YAlC (space group Cmcm) by r2SCAN meta-GGA => volumetric mass density 4.32 g/cm3, energy above the convex hull of competing phases 5 meV per atom, energy of cohesion 5.62 eV per atom, density of states at the Fermi level 0.12 per eV per atom
low-cristobalite aluminum phosphate (space group C222_1) by r2SCAN meta-GGA => volumetric mass density 2.30 g/cm3, energy above the convex hull of competing phases 7 meV per atom, energy of cohesion 5.91 eV per atom [experiment: density 2.28 g/cm³ (orthorhombic (pseudotetragonal), calculated from X-ray cell)]
δ-Ni2Al3 (space group P-3m1) by r2SCAN meta-GGA => volumetric mass density 4.87 g/cm3, energy above the convex hull of competing phases -25 meV per atom, energy of cohesion 4.66 eV per atom, density of states at the Fermi level 0.23 per eV per atom [experiment: density 4.76 g/cm³ (hexagonal)]
1T-tantalum disulfide by r²SCAN+rVV10 => volumetric mass density 6.97 g/cm3, energy of cohesion 6.02 eV per atom, density of states at the Fermi level 0.489 per eV per atom [experiment: density 7.16 g/cm³ (1s, x-ray); TaS2 (phase not stated): cohesive energy 5.87 eV per atom]
CaMgCd4Sb4 (space group P-3m1) by r²SCAN+rVV10 => volumetric mass density 6.07 g/cm3, energy above the convex hull of competing phases 20 meV per atom, energy of cohesion 2.43 eV per atom, density of states at the Fermi level 0.07 per eV per atom
Mg2ZnGa2 (space group Fdd2) by DFT (PBEsol) => volumetric mass density 4.61 g/cm3, density of states at the Fermi level 0.37 per eV per atom
Y2BiO2 (space group I4/mmm) by r2SCAN meta-GGA => volumetric mass density 6.89 g/cm3, energy above the convex hull of competing phases -62 meV per atom, energy of cohesion 6.18 eV per atom, density of states at the Fermi level 0.12 per eV per atom
bismuth oxybromide (space group Pnma) by r²SCAN+rVV10 => volumetric mass density 7.77 g/cm3, energy above the convex hull of competing phases 93 meV per atom, energy of cohesion 3.49 eV per atom [experiment: BiOBr (P4/nmm): density 8.08 g/cm³ (288 K)]
CsKCl2 (space group P4/mmm) by r²SCAN+rVV10 => volumetric mass density 3.35 g/cm3, energy above the convex hull of competing phases 33 meV per atom, energy of cohesion 3.36 eV per atom
Sr2CaSi3P6 (space group I-42d) by r²SCAN+rVV10 => volumetric mass density 3.02 g/cm3, energy above the convex hull of competing phases 27 meV per atom, energy of cohesion 4.31 eV per atom
SrCa3Zr4O12 (space group P4_2mc) by DFT (PBEsol) => volumetric mass density 4.86 g/cm3
PbTeI6 (space group P312) by rev-vdW-DF2 => volumetric mass density 5.28 g/cm3, energy above the convex hull of competing phases 15 meV per atom